## gas-phase reaction Mo(NH2)2Cl2 + NH3 → Mo(NH2)3Cl + HCl
collision-limit rate theory on CCSD(T)//ωB97X-D3(BJ) results
remark: the same calculation in ωB97M-V missed its lab check on rates; no saddle was found, and the real rate may be far lower; the pair may be trapped as a complex
log10 of an upper bound on the high-pressure-limit rate coefficient in cm³ molecule⁻¹ s⁻¹ at 100 °C: -19.7
log10 of an upper bound on the high-pressure-limit rate coefficient in cm³ molecule⁻¹ s⁻¹ at 200 °C: -17.5
log10 of an upper bound on the high-pressure-limit rate coefficient in cm³ molecule⁻¹ s⁻¹ at 300 °C: -16.0
log10 of an upper bound on the high-pressure-limit rate coefficient in cm³ molecule⁻¹ s⁻¹ at 400 °C: -15.0

## gas-phase reaction Mo(NH2)3Cl2 + NH3 → Mo(NH2)4Cl + HCl
collision-limit rate theory on ωB97M-V//ωB97X-D3(BJ) results
remark: this method missed its lab check on rates; no saddle was found, and the real rate may be far lower; a second search found a slower path, over a saddle
log10 of an upper bound on the high-pressure-limit rate coefficient in cm³ molecule⁻¹ s⁻¹ at 100 °C: -19.0
log10 of an upper bound on the high-pressure-limit rate coefficient in cm³ molecule⁻¹ s⁻¹ at 200 °C: -16.7
log10 of an upper bound on the high-pressure-limit rate coefficient in cm³ molecule⁻¹ s⁻¹ at 300 °C: -15.2
log10 of an upper bound on the high-pressure-limit rate coefficient in cm³ molecule⁻¹ s⁻¹ at 400 °C: -14.1

## gas-phase ligand exchange MgCp2 + Al(CH3)3 → Mg(CH3)Cp + Al(CH3)2Cp
collision-limit rate theory on ωB97M-V//ωB97X-D3(BJ) results
remark: not checked against measurements; no saddle was found, and the real rate may be far lower; one step's saddle wasn't found in DFT
log10 of an upper bound on the high-pressure-limit rate coefficient in cm³ molecule⁻¹ s⁻¹ at 100 °C: -19.1
log10 of an upper bound on the high-pressure-limit rate coefficient in cm³ molecule⁻¹ s⁻¹ at 200 °C: -16.8
log10 of an upper bound on the high-pressure-limit rate coefficient in cm³ molecule⁻¹ s⁻¹ at 300 °C: -15.3
log10 of an upper bound on the high-pressure-limit rate coefficient in cm³ molecule⁻¹ s⁻¹ at 400 °C: -14.3

## ligand-exchange pathway from TaH2(CH3O)3 + BH3 to TaH3(CH3O)2 + BH2OCH3 in the gas phase
collision-limit rate theory on PW6B95-D3(BJ)//ωB97X-D3(BJ) results
remark: not checked against measurements; no saddle was found, and the real rate may be far lower; the pair may be trapped as a complex
log10 of an upper bound on the high-pressure-limit rate coefficient in cm³ molecule⁻¹ s⁻¹ at 100 °C: -9.2
log10 of an upper bound on the high-pressure-limit rate coefficient in cm³ molecule⁻¹ s⁻¹ at 200 °C: -9.2
log10 of an upper bound on the high-pressure-limit rate coefficient in cm³ molecule⁻¹ s⁻¹ at 300 °C: -9.1
log10 of an upper bound on the high-pressure-limit rate coefficient in cm³ molecule⁻¹ s⁻¹ at 400 °C: -9.1

## the gas-phase ligand exchange VOCl3 + AlI3 → VOCl2I + AlClI2
collision-limit rate theory on ωB97M-V//ωB97X-D3(BJ) results
remark: not checked against measurements; no saddle was found, and the real rate may be far lower
log10 of an upper bound on the high-pressure-limit rate coefficient in cm³ molecule⁻¹ s⁻¹ at 100 °C: -9.7
log10 of an upper bound on the high-pressure-limit rate coefficient in cm³ molecule⁻¹ s⁻¹ at 200 °C: -9.7
log10 of an upper bound on the high-pressure-limit rate coefficient in cm³ molecule⁻¹ s⁻¹ at 300 °C: -9.6
log10 of an upper bound on the high-pressure-limit rate coefficient in cm³ molecule⁻¹ s⁻¹ at 400 °C: -9.6

## gas-phase reaction HfH2I2 + H2 → HfH3I + HI
collision-limit rate theory on r2SCAN-D4//ωB97X-D3(BJ) results
remark: the same calculation in ωB97M-V missed its lab check on rates; no saddle was found, and the real rate may be far lower
log10 of an upper bound on the high-pressure-limit rate coefficient in cm³ molecule⁻¹ s⁻¹ at 100 °C: -36.0
log10 of an upper bound on the high-pressure-limit rate coefficient in cm³ molecule⁻¹ s⁻¹ at 200 °C: -30.1
log10 of an upper bound on the high-pressure-limit rate coefficient in cm³ molecule⁻¹ s⁻¹ at 300 °C: -26.2
log10 of an upper bound on the high-pressure-limit rate coefficient in cm³ molecule⁻¹ s⁻¹ at 400 °C: -23.5